Calculated properties

formula, space group, case, observed, functional, remark, result
(1 1 1)-oriented zincblende mercury telluride surface, -, terminated by Te over Hg, HgTe (F-43m): work function = 5.9 eV, r2SCAN+rVV10, -, work function 5.99 eV
ordered Sb2Se1.5S1.5, P21/m, "V_S defect, 2e (0.06, 0.25, 0.88), under optimal growth conditions for forming this defect", -, r2SCAN+rVV10 with HSE06 band edges, further charges may be stable, formation energy ΔEf with the Fermi level at the center of the bandgap 0.64 eV
lanthanum oxytelluride, I4/mmm, Te_O defect, -, HSE06, -, transition level ε(2+/0) measured from the VBM 0.33 eV; transition level ε(2+/0) measured down from the CBM 2.45 eV
bixbyite scandia, Ia-3, "Ru hopping between interstitial positions, singly positive, unpaired electrons: 1", -, HSE06, -, 3D migration barrier 2.03 eV